DFT results

[r2SCAN] cubic antiperovskite Sr3AsN: net magnetization = 0.00 μ_B/atom
[r2SCAN+rVV10] Ge4Se3S (P-1): net magnetization = 0.00 μ_B/atom